Calculations on tetragonal TiO₂ (titanium dioxide) (P4₂/mnm, no. 136) (on the lattice of SnO2) with MACE-MPA-0 (machine-learned potential) yield a compression modulus of 85 GPa. Experimentally, unstrained TiO2 (rutile, P42/mnm) has a bulk modulus of 206 GPa.
With DFT (PBEsol), we obtain for BaSrTe2 (P4/mmm) a compression modulus of 34 GPa.
With PET-OMat-S (machine-learned potential), we obtain for rhombohedral NaYIn₂Cl₆ (sodium yttrium indium chloride) (R3, no. 146) a compression modulus of 14 GPa.
With MACE-MPA-0 (machine-learned potential), we obtain for trigonal Ag-Co-Al compound Ag₂CoAl₃ (P3m1, no. 156) a compression modulus of 95 GPa.
Calculations on cubic PbTe (lead telluride) (Fm3̄m, no. 225) (on the lattice of InTe) with MACE-MPA-0 (machine-learned potential) yield a compression modulus of 71 GPa. Experiment gives unstrained PbTe (Fm-3m) a bulk modulus of 41.1 GPa (303 K).
With r2SCAN meta-GGA, we obtain for Co11Si5 (Pm-3m) a compression modulus of 217 GPa.
Calculations on Cu7Sb (Fm-3m) with DFT (PBEsol) yield a compression modulus of 142 GPa.
With PET-OMAD-S (machine-learned potential), we obtain for rhombohedral CdPb₃S₃Se (R3m, no. 160) a compression modulus of 57 GPa.